| Crystal | Symmetry | System | Method | Remark | Theoretical E_g [eV] |
|---|---|---|---|---|---|
| HfNbCPb | P-3m1 | - | WC | - | 0.00 |
| Sc2O2Se | P-3m1 | - | DFT-r2SCAN | - | 1.39 |
| Zr4Rh4SbAs3 | P-43m | -2.25% uniaxial strain along [001] | PBEsol0 | - | 2.15 |
| C5H10N2O6 | P2_1 | at 2 GPa | HSE06+D3(BJ) | - | 6.54 |
| Ba4MgIn3 | R-3m | - | DFT-HSE06 | - | 0.00 |
| Hf2N2Se | P6_3/mmc | +1.6% biaxial strain in the (0001) plane | DD-PBE0 | - | 1.23 |
| Sr2ZnPBi | Cmc2_1 | at 2 GPa | HSE12 | - | 0.56 |
| C12H4P2Se2 | P-1 | at 6 GPa | GLLB-SC | - | 0.54 |
| La2SnBr2 | R-3m | +2% biaxial strain in the (0001) plane, other dimensions held | HSE06+D3 | - | 0.71 |
| VCoSi | F-43m | - | DFT (LDA) | - | 0.51 |
| CdGa2GeAs4 | I-42m | - | DFT-PBEsol | - | 0.00 |
| CsTiSe2 | C2/c | -1% biaxial strain in the (100) plane | DFT-HSE06 | - | 1.89 |
| Sn3VN | C2/m | - | DFT-r2SCAN | - | 0.00 |
| Nb3Ru5Ni4 | Pmmm | -2% biaxial strain in the (100) plane | HISS | - | 0.00 |
| Cs4Au2PSb | Amm2 | - | DFT-HSE06 | - | 1.58 |
| Mg2In4AlZnSn4 | I222 | -1% biaxial strain in the (010) plane | DFT-PBEsol | - | 0.00 |
| Ag3Cd2AsO6 | C2/m | - | DFT-HSE06 | - | 1.37 |
| HfSn4Se10 | P-3m1 | -0.75% biaxial strain in the (0001) plane | HSE06@PBE | - | 1.16 |
| NbTa3C2 | C2/m | +3% biaxial strain in the (001) plane | revTPSS | - | 0.00 |
| Zr2TiWN4 | C2/m | -1.5% biaxial strain in the (100) plane | DFT-r2SCAN | - | 0.00 |
| Sn3CdS4 | Pm-3m | - | LDA+SOC | - | 0.00 |
| Nb3Zn2 | I4/mmm | on the lattice of Nb3Au2 | DFT (LDA) | - | 0.00 |
| LiNbO3-type TiFeO3 | - | - | DFT-PBEsol | - | 0.00 |
| Fe2PtAlC | P4/mmm | - | MS-PBEl | doubtful: the cell isn't fully relaxed | 0.00 |
| Sr4In3AuN4 | I4mm | -0.75% biaxial strain in the (001) plane | DFT-HSE06 | - | 0.00 |
| Ru2RhAl4 | R-3m | - | DFT-HSE06 | - | 0.00 |
| Sc6PtSe2 | P-62m | on the lattice of Sc6PtTe2 | DFT (LDA) | - | 0.00 |
| SrZrPI | R3m | - | sX-LDA | - | 0.00 |
| BeCu2ZrS4 | I-42m | - | mBEEF | - | 1.47 |
| CrCo3 | Pmmn | - | DFT-r2SCAN | doubtful | 0.00 |
| Sr2ZrO2Se2 | I4/mmm | on the lattice of Sr2ZrO2S2 | CAM-B3LYP | - | 5.44 |
| La2Lu2SiGeO | Cmmm | - | r²SCAN+rVV10 | - | 0.00 |